Calculated properties

Within DFT (PBE), BaSrTi₂O₆ (BST50) [#25] (under 3 GPa pressure) is found to have a conduction-band effective mass of 0.58 m_0.

Nb₂P₅ [#62] ((001)-plane biaxial strain: -0.5%) was studied in DFT (PBE), where its mean atomic volume equals 15.9 Å³ per atom.

Within DFT (PBEsol), K₄CuAs₂ [#166] (remark: doubtful) is found to have a N(E) within ~0.2 eV of E_F of 0.581 states/eV per atom.

Within DFT-LDA, SnGe [#164] is found to have a formation energy of 0.12 eV/atom.